Simulation summary

Task: estimate the HSE06-D3(BJ)//r2SCAN+rVV10 result for the reaction Ca* + 2 F* + 2 SiH4(g) → Ca vacancy + CaH2(g) + 2 SiH3F(g) at a top Ca atom (originally bonded to 7 F) on CaF<sub>2</sub>(111) (simulation cell with a 1.52 nm² cross-section parallel to the surface) (remark: r2SCAN+rVV10 missed its lab check on which materials etch).
Answer: overall energy of reaction per atom etched 8.77 eV

Task: estimate the rev-vdW-DF2//r2SCAN+rVV10 result for the reaction Hf* + 4 F* + CH3CN(g) → Hf vacancy + HfF4(CH3CN)(g) at a top Hf atom (originally bonded to 6 F; already out on the surface, 6.3 Å from its lattice site) on fluorinated monoclinic HfO2(-111), with 18.3 F per nm² (in a rebuilt form of the surface, 1.31 nm² cell) (remark: not checked against measurements; the surface has many rebuilt forms, and lower ones may exist; the surface is metastable, as it has a lower form).
Answer: overall energy of reaction per atom etched 1.27 eV

Q: What does r2SCAN+rVV10 give for the reaction Sn* + 4 F* + 3 Al(CH3)3(g) → Sn vacancy + SnF(CH3)3(g) + 3 AlF(CH3)2(g) at a top Sn atom (originally bonded to 5 O and 1 F) on fluorine-terminated rutile SnO<sub>2</sub>(110) at 9.3 F nm⁻² (simulation cell with a 1.29 nm² cross-section parallel to the surface) (remark: this method missed its lab check on which materials etch; sensitive to the slab's thickness)?
A: The overall energy of reaction per atom etched is 1.60 eV.

Q: What does RPBE//r2SCAN+rVV10 give for the reaction Al* + 3 F* + 2 Hdmae(g) → Al vacancy + AlF(dmae)2(g) + 2 HF(g) (dmae = 2-dimethylaminoethoxide) at a top Al atom (originally bonded to 5 F) on five-coordinate site of α-AlF<sub>3</sub>(01-12) (simulation cell with a 1.92 nm² cross-section parallel to the surface) (remark: r2SCAN+rVV10 missed its lab check on which materials etch)?
A: The overall energy of reaction per atom etched is 3.08 eV.

Task: estimate the HSE06-D3(BJ)//r2SCAN+rVV10 result for the reaction Ga* + 3 F* + 2 PMe3(g) → GaF3(PMe3)2(g) at the added Ga atom (originally bonded to 6 F) on GaF3(01-12) with one added GaF3 unit (2.01 nm² cell) (remark: not checked against measurements).
Answer: overall energy of reaction per atom etched -0.02 eV

Q: What does r2SCAN+rVV10 give for the etch reaction SrF2(s) + 2 HI(g) → SrI2(g) + 2 HF(g) of SrF<sub>2</sub> (bulk) (Fm-3m)?
A: The overall energy of reaction per atom etched is 3.84 eV.

Task: estimate the r2SCAN+rVV10 result for the reaction Hf* + 4 F* + 2 Hacac(g) → Hf vacancy + HfF2(acac)2(g) + 2 HF(g) at a top Hf atom (originally bonded to 6 F) on amorphous-phase HfOF<sub>2</sub> (simulation cell with a 1.39 nm² cross-section parallel to the surface) (remark: this method missed its lab check on which materials etch; one site of one small amorphous model).
Answer: overall energy of reaction per atom etched 2.37 eV

Task: estimate the ωB97M-V//r2SCAN+rVV10 result for the reaction Zr* + 4 F* + 3 Zn(C2H5)2(g) → Zr vacancy + ZrF(C2H5)3(g) + 3 ZnF(C2H5)(g) at a top Zr atom (originally bonded to 6 F) on β-ZrF4(-111) (1.80 nm² cell) (remark: r2SCAN+rVV10 missed its lab check on which materials etch).
Answer: overall energy of reaction per atom etched 6.48 eV

Q: What does r2SCAN+rVV10 give for the reaction Fe* + 2 Cl* + HI(g) → Fe vacancy + FeClI(g) + HCl(g) at a top Fe atom (originally bonded to 5 Cl) on FeCl<sub>2</sub>(10-14) (simulation cell with a 1.50 nm² cross-section parallel to the surface) (remark: this method missed its lab check on which materials etch; includes a rearrangement of the surface; the vacancy's form may be peculiar to r2SCAN+rVV10)?
A: The overall energy of reaction per atom etched is 2.32 eV.

Task: estimate the RPBE//r2SCAN+rVV10 result for the etch reaction AgCl(s) + CO(g) → AgCl(CO)(g) of AgCl (bulk) (Fm-3m) (remark: only r2SCAN+rVV10 has a lab check's verdict).
Answer: overall energy of reaction per atom etched -0.10 eV

Task: estimate the ωB97M-V//r2SCAN+rVV10 result for the reaction Y* + 3 F* + 2 Ga(NMe2)3(g) → Y vacancy + YF(NMe2)2(g) + 2 GaF(NMe2)2(g) at a top Y atom (originally bonded to 3 O and 3 F) on fluorinated bixbyite Y<sub>2</sub>O<sub>3</sub>(111), F areal density 3.1 × 10¹⁴ cm⁻² (simulation cell with a 1.94 nm² cross-section parallel to the surface) (remark: r2SCAN+rVV10 missed its lab check on which materials etch).
Answer: overall energy of reaction per atom etched 10.52 eV

Q: What does ωB97M-V//r2SCAN+rVV10 give for the reaction Pb* + 2 F* + 2 Si(CH3)3(OCH3)(g) → Pb vacancy + Pb(OCH3)2(g) + 2 SiF(CH3)3(g) at a top Pb atom (originally bonded to 7 F) on β-PbF<sub>2</sub> (111) surface (simulation cell with a 1.35 nm² cross-section parallel to the surface) (remark: r2SCAN+rVV10 missed its lab check on which materials etch; may include a rearrangement of the surface; the vacancy's form may be peculiar to r2SCAN+rVV10)?
A: The overall energy of reaction per atom etched is 2.90 eV.

Task: estimate the rev-vdW-DF2//r2SCAN+rVV10 result for the etch reaction CuO(s) + 2 HCl(g) + TMEDA(g) → CuCl2(TMEDA)(g) + H2O(g) (TMEDA = tetramethylethylenediamine) of CuO (bulk) (P21/c) (remark: only r2SCAN+rVV10 has a lab check's verdict; r2SCAN+rVV10 distorts this crystal's cell).
Answer: overall energy of reaction per atom etched -1.36 eV

Q: What does r2SCAN+rVV10 give for the reaction Li* + F* + iPrOH(g) → Li vacancy + Li(OiPr)(g) + HF(g) at a top Li atom (originally bonded to 5 F) on LiF(100) (simulation cell with a 1.18 nm² cross-section parallel to the surface) (remark: this method missed its lab check on which materials etch)?
A: The overall energy of reaction per atom etched is 4.89 eV.

Q: What does RPBE//r2SCAN+rVV10 give for the etch reaction LaCl3(s) + HBr(g) → LaCl2Br(g) + HCl(g) of LaCl<sub>3</sub> (bulk) (P63/m) (remark: only r2SCAN+rVV10 has a lab check's verdict)?
A: The overall energy of reaction per atom etched is 1.45 eV.

Task: estimate the rev-vdW-DF2//r2SCAN+rVV10 result for the reaction In* + 3 F* + 2 THF(g) → In vacancy + InF3(THF)2(g) at a top In atom (originally bonded to 6 F) on InF3(01-12) (1.17 nm² cell) (remark: not checked against measurements).
Answer: overall energy of reaction per atom etched 2.22 eV

Task: estimate the rev-vdW-DF2//r2SCAN+rVV10 result for the reaction Co* + 2 HCl(g) + 2 pyridine(g) → Co vacancy holding 2 H + CoCl2(py)2(g) (py = pyridine) at a top Co atom (originally bonded to 5 O) on bare CoO(100) (1.42 nm² cell) (remark: not checked against measurements; a structure isn't fully relaxed; its electronic state is in doubt).
Answer: overall energy of reaction per atom etched -3.00 eV

Q: What does ωB97M-V//r2SCAN+rVV10 give for the etch reaction ScF3(s) + 3 CH3COOH(g) → Sc(CH3COO)3(g) + 3 HF(g) of bulk ScF3 (Pm-3m) (remark: only r2SCAN+rVV10 has a lab check's verdict)?
A: The overall energy of reaction per atom etched is 3.17 eV.

Q: What does r2SCAN+rVV10 give for the reaction Cu* + 2 Cl* + 2 CNCH3(g) → Cu vacancy + CuCl2(CNCH3)2(g) at a top Cu atom (originally bonded to 4 Cl) on CuCl<sub>2</sub>(001) (simulation cell with a 1.67 nm² cross-section parallel to the surface) (remark: not checked against measurements; a lower magnetic state may exist)?
A: The overall energy of reaction per atom etched is 1.35 eV.

Task: estimate the RPBE//r2SCAN+rVV10 result for the reaction Al* + 3 F* + 3 CF3COOH(g) → Al vacancy + Al(CF3COO)3(g) + 3 HF(g) at a top Al atom (originally bonded to 3 O and 3 F) on fluorinated alpha-Al<sub>2</sub>O<sub>3</sub>(0001), 15.3 F/nm² (simulation cell with a 1.37 nm² cross-section parallel to the surface) (remark: r2SCAN+rVV10 missed its lab check on which materials etch).
Answer: overall energy of reaction per atom etched 2.92 eV

Q: What does HSE06-D3(BJ)//r2SCAN+rVV10 give for the etch reaction 1/2 Cu2O(s) + HCl(g) + pyridine(g) → CuCl(py)(g) + 0.5 H2O(g) (py = pyridine) of Cu<sub>2</sub>O (bulk) (Pn-3m) (remark: only r2SCAN+rVV10 has a lab check's verdict)?
A: The overall energy of reaction per atom etched is -0.37 eV.

Q: What does r2SCAN+rVV10 give for the reaction Zn* + 2 F* + 2 HCOOH(g) → Zn(HCOO)2(g) + 2 HF(g) at the added Zn atom (originally bonded to 5 F) on ZnF<sub>2</sub>(110) with a single ZnF<sub>2</sub> unit added (simulation cell with a 1.65 nm² cross-section parallel to the surface) (remark: this method missed its lab check on which materials etch)?
A: The overall energy of reaction per atom etched is 2.04 eV.

Task: estimate the HSE06-D3(BJ)//r2SCAN+rVV10 result for the etch reaction YF3(s) + 3 HI(g) → YI3(g) + 3 HF(g) of YF<sub>3</sub> (bulk) (Pnma) (remark: only r2SCAN+rVV10 has a lab check's verdict).
Answer: overall energy of reaction per atom etched 4.47 eV

Task: estimate the HSE06-D3(BJ)//r2SCAN+rVV10 result for the reaction Fe* + 3 F* + 3 Hhfac(g) → Fe vacancy + Fe(hfac)3(g) + 3 HF(g) at a top Fe atom (originally bonded to 5 F) on 5-fold site on the FeF<sub>3</sub>(01-12) surface (simulation cell with a 1.33 nm² cross-section parallel to the surface) (remark: r2SCAN+rVV10 missed its lab check on which materials etch; another spin state is close in energy).
Answer: overall energy of reaction per atom etched 2.92 eV

Q: What does r2SCAN+rVV10 give for the reaction Hf* + 4 F* + 3 Si(CH3)3(OCH3)(g) → Hf vacancy + HfF(OCH3)3(g) + 3 SiF(CH3)3(g) at a top Hf atom (originally bonded to 6 F) on amorphous-phase HfF<sub>4</sub> (simulation cell with a 1.39 nm² cross-section parallel to the surface) (remark: this method missed its lab check on which materials etch; one site of one small amorphous model)?
A: The overall energy of reaction per atom etched is 2.67 eV.

Task: estimate the HSE06-D3(BJ)//r2SCAN+rVV10 result for the reaction Co* + 2 Cl* + H2(g) → CoHCl(g) + HCl(g) at the added Co atom (originally bonded to 4 Cl) on CoCl<sub>2</sub>(10-14) with a single CoCl<sub>2</sub> unit added (simulation cell with a 1.49 nm² cross-section parallel to the surface) (remark: r2SCAN+rVV10 missed its lab check on which materials etch; a structure isn't fully relaxed).
Answer: overall energy of reaction per atom etched 3.01 eV

Q: What does HSE06-D3(BJ)//r2SCAN+rVV10 give for the reaction Sn* + 4 F* + 4 SiI4(g) → Sn vacancy + SnI4(g) + 4 SiFI3(g) at a top Sn atom (originally bonded to 6 F) on SnF<sub>4</sub>(001) (simulation cell with a 1.65 nm² cross-section parallel to the surface) (remark: r2SCAN+rVV10 missed its lab check on which materials etch)?
A: The overall energy of reaction per atom etched is -0.58 eV.

Q: What does r2SCAN+rVV10 give for the reaction Zr* + 4 F* + 3 HI(g) → Zr vacancy + ZrFI3(g) + 3 HF(g) at a top Zr atom (originally bonded to 6 F) on amorphous ZrF4 (1.39 nm² cell) (remark: this method missed its lab check on which materials etch; one site of one small amorphous model)?
A: The overall energy of reaction per atom etched is 3.86 eV.

Task: estimate the HSE06-D3(BJ)//r2SCAN+rVV10 result for the reaction Mn* + 2 Cl* + CF3COOH(g) → Mn vacancy + MnCl(CF3COO)(g) + HCl(g) at a top Mn atom (originally bonded to 5 Cl) on MnCl<sub>2</sub>(10-14) (simulation cell with a 1.58 nm² cross-section parallel to the surface) (remark: r2SCAN+rVV10 missed its lab check on which materials etch).
Answer: overall energy of reaction per atom etched 3.24 eV

Task: estimate the rev-vdW-DF2//r2SCAN+rVV10 result for the reaction Cu* + Cl* + HNMe2(g) → Cu vacancy + Cu(NMe2)(g) + HCl(g) at a top Cu atom (originally bonded to 3 Cl) on CuCl(110) (1.60 nm² cell) (remark: r2SCAN+rVV10 missed its lab check on which materials etch; the whole slab distorted, so it may not be the real surface).
Answer: overall energy of reaction per atom etched 3.83 eV

Task: estimate the rev-vdW-DF2//r2SCAN+rVV10 result for the reaction Ni* + 2 Cl* + 2 THF(g) → NiCl2(THF)2(g) at the added Ni atom (originally bonded to 4 Cl) on NiCl<sub>2</sub>(10-14) with a single NiCl<sub>2</sub> unit added (simulation cell with a 1.44 nm² cross-section parallel to the surface) (remark: not checked against measurements).
Answer: overall energy of reaction per atom etched -0.32 eV

Q: What does HSE06-D3(BJ)//r2SCAN+rVV10 give for the etch reaction MgF2(s) + NMe3(g) → MgF2(NMe3)(g) of MgF<sub>2</sub> (bulk) (P42/mnm) (remark: only r2SCAN+rVV10 has a lab check's verdict)?
A: The overall energy of reaction per atom etched is 2.91 eV.